- adsorbate-free Mo(110), reacted BCl3 (split into BCl (on Mo) and 2 × Cl (on Mo)), at a coverage of 0.89/nm²: r²SCAN on r²SCAN+rVV10 geometries (remark: other products may be lower) work function after adsorption 4.80 eV
- adsorbate-free Ir(111), adsorbed product of the step N2H4 → NH2* + NH2* (N2H4 dissociates at its N-N bond), at a coverage of 0.98/nm²: r²SCAN on r²SCAN+rVV10 geometries (remark: the product may have lower forms) work function after adsorption 4.36 eV
- (2×2)-O/Ru(0001) (0.25 ML, hcp hollow), reacted RuO4 (split into O2Ru (on Ru) and 2 × O (on Ru)), at a coverage of 0.99/nm²: r²SCAN on r²SCAN+rVV10 geometries (remark: other products may be lower) work function after adsorption 5.76 eV
- bare RuAl(110), reacted H2S (split into S (on Al and Ru) and 2 × H (on Ru)), coverage 1.00 per nm²: r²SCAN on r²SCAN+rVV10 geometries (remark: other products may be lower) work function after adsorption 4.91 eV
- adsorbate-free Rh(111), intact adsorbed dicobalt hexacarbonyl tert-butylacetylene, at a coverage of 1.01/nm²: r²SCAN on r²SCAN+rVV10 geometries (remark: at best metastable, as a reacted form is lower) work function after adsorption 4.57 eV
- CoSi2(111) (bare, Si-Co-Si termination), reacted SF6 (split into F3S (on Co) and 3 × F (on Si)), at a coverage of 0.91/nm²: r²SCAN on r²SCAN+rVV10 geometries (remark: other products may be lower) work function after adsorption 5.38 eV